At the HSE06 level, Ti4MoCo (space group Cmmm) shows a mean density of states in a window of roughly ±0.2 eV centred on E_F of 0.855 states/eV per atom. At the r²SCAN+rVV10 level, MgHfZn (space group P4/nmm) shows a mean density of states in a window of roughly ±0.2 eV centred on E_F of 0.469 states/eV per atom.